First-principles data

decomposition of adsorbed Ru(CH3)(CO) to adsorbed Ru(CH3) and adsorbed CO on the Ru(0001) surface was studied in rev-vdW-DF2 (remark: this method puts whole depositions too far uphill), where its reaction energy (each species adsorbed separately) equals -0.11 eV.

C on N's site next to a vacancy of N in beta-Si3N4 (P63/m) (charge +1, spin 1/2, on the N site with 3 Si at a mean 1.74 Å and the N site with 3 Si at a mean 1.74 Å, about C1 symmetry, nucleus: Si with 4 N at 1.72 to 1.75 Å, 4.47 Å from the atom with the most spin) was studied in DD-PBE0 on HSE06 geometries (remark: this charge is never the stable one), where its net spin on the atom (in its Voronoi cell) equals 0.003 electrons.

Within r2SCAN+rVV10, NF3 adsorbed on hydroxylated α-Al2O3(0001) with 15.3 × 10¹⁴ bridging OH per cm² (non-dissociative adsorption, θ = 0.73 nm⁻²) is found to have a deformation energy of the surface of 0.00 eV, a deformation energy of the adsorbate of 0.00 eV, an interaction energy of the deformed adsorbate and surface of -0.25 eV, a nonlocal dispersion term of the adsorption energy of -0.14 eV, a zero-point energy change on adsorption of 0.02 eV and a highest harmonic wavenumber of the adsorbate of 1039 cm-1.

Within r2SCAN on HSE06 geometries, a vacancy of Ga next to a vacancy of N in wurtzite GaN (P63mc) (charge +3, spin 3/2, about Cs symmetry, nucleus: N with 4 Ga at 1.93 to 1.96 Å, 2.99 Å from the atom with the most spin, mean of 2 alike) (remark: a state with opposed spins is lower; the ground state is unsure; in a test radical the isotropic part was over 25% off the all-electron value) is found to have an isotropic ¹⁴N hyperfine coupling a of 1.85 MHz and an axial ¹⁴N hyperfine coupling b (A∥ = a + 2b) of 0.94 MHz.

the gas-phase formation of Hf(NH2NH)F3 and HF from HfF4 and N2H4 by protonolysis was studied in ωB97X-D3(BJ), where its Hf-F distance (reacting bond in the first reactant) equals 1.90 Å, its Hf-F Mayer bond order (reacting bond in the first reactant) equals 0.98, its Hirshfeld charge on the Hf in the first reactant equals 1.07 e, its H-N distance (reacting bond in the second reactant) equals 1.02 Å and its H-N Mayer bond order (reacting bond in the second reactant) equals 0.99.

Within DFT (PBEsol), the [0-11] step (for a miscut toward (100)) on the (211) surface of Mo (Im-3m) (stepped (411) face without reconstruction, monolayer steps, 4.5 Å terrace width, 12-coordinate Mo atom counting bonds up to 3.25 Å) is found to have an outward displacement from the bulk site (normal to the vicinal surface) of 0.02 Å, a mean change in its bond lengths from the bulk of -0.9 % and a centre of its occupied d states (relative to the Fermi level) of -2.59 eV.

Within a collision-limit estimate on CCSD(T)//PBE0-D3(BJ), the gas-phase reaction BMe2(NEt2) → BMe2 + NEt2 (remark: not checked against measurements) is found to have a log10 of an upper bound on the high-pressure rate constant in s⁻¹ (200 °C) of -36.8, a log10 of an upper bound on the high-pressure rate constant in s⁻¹ (300 °C) of -26.8 and a log10 of an upper bound on the high-pressure rate constant in s⁻¹ (400 °C) of -19.8.

Interstitial Na in ZnInGaO4 (R3m) (in the growth that favours it most, with chemical potentials relative to the elements of -1.35 eV for Na) was studied in r2SCAN with HSE06 band edges (remark: a lower state may be missing; not checked against measurements), where its formation energy with Fermi level at valence band top (charge +1) equals -1.05 eV and its formation energy with Fermi level in mid gap equals 0.47 eV.

Within RPBE ΔSCF on r2SCAN+rVV10 geometries, a C atom (in C6H6N; bonded to N and 2 C, and to W of the surface) of the adsorbed product of the step aniline → NHPh* + H* (aniline dissociates at a bond to H) on bare W(110) surface (0.88 nm⁻² coverage) (remark: not checked against measurements; the product may have lower forms) is found to have a core-level C 1s binding-energy shift (relative to C bonded to N and 2 C in gaseous aniline, after adding the adsorbate-free surface's work function) of -1.17 eV.

A C atom (bonded to 3 H and N; one of 3 alike) of intact adsorbed NMe3 on dried amorphous SiO2 surface with strained, exposed Si and a free OH density of 1.4 nm⁻² (0.69 nm⁻² coverage) was studied in PBEsol ΔSCF on r2SCAN+rVV10 geometries (remark: not checked against measurements; one small patch, and a learned potential made the glass; the surface is metastable, as it has a lower form), where its core-level C 1s binding-energy shift (relative to C bonded to 3 H and N in gaseous NMe3) equals 1.02 eV.

Within DFT (r2SCAN), an O atom (bonded to 3 In at 2.10 to 2.26 Å) in amorphous In2O3 (defect-free, quenched sample 2) (remark: such values missed their lab check; a learned potential made the glass) is found to have a quadrupole coupling C_Q of ¹⁷O of 5.60 MHz and a field-gradient asymmetry η of 0.55.

the gas-phase dissociative ionization e⁻ + SiMe3(NHtBu) → SiMe3 + NHtBu⁺ (rearranged) + 2 e⁻ was studied in PBE0-D3(BJ)//ωB97X-D3(BJ) (remark: not checked against measurements), where its thermochemical threshold energy at 0 K equals 9.09 eV.

Within r2SCAN-D4//ωB97X-D3(BJ), the gas-phase dissociative electron attachment e⁻ + TaF2(NH2) → TaF(NH2)⁻ + F (remark: not checked against measurements; a ground state's spin is unsure) is found to have a thermochemical threshold energy at 0 K of 6.01 eV.

Within DD-r2SCAN + one-dimensional multiphonon theory with HSE06 coupling, a vacancy of Si next to a vacancy of Si in diamond cubic Si (Fd-3m) (net spin 0 μB at charge 0 and 1 μB at charge -1) (remark: may be a broken-symmetry spin state; the spin is unsure; from an extrapolated curve; other routes probably dominate; such values missed their lab check badly, and real capture can be far faster) is found to have a direct multiphonon capture cross-section at 300 K (hole capture at charge -1) of 7e-21 cm².

Within ωB97X-D3(BJ), the encounter complex of Zn(C2H5)2 and HN(CH3)2 in the gas-phase protolysis yielding Zn(N(CH3)2)(C2H5) and C2H6 (calculated as a singlet) is found to have a H-C distance (bond that the reaction forms) of 3.17 Å and a H-C Mayer bond order (bond that the reaction forms) of 0.00.

Within DFT (r2SCAN), HfO2:Ti (Pca2₁, Ti on 6.25% of cation sites) (uniform switching through the tetragonal structure, (001) film, ε_biax = -3%, one quasirandom Hf30Ti2O64 cell) (remark: the same calculation in r2SCAN+rVV10 missed its lab check; the tetragonal structure is no minimum here, so the path may pass by others; real films switch at far lower fields) is found to have an intrinsic coercive field from the path's steepest slope (forward) of 21.4 MV/cm and an intrinsic coercive field from the path's steepest slope (backward) of 21.5 MV/cm.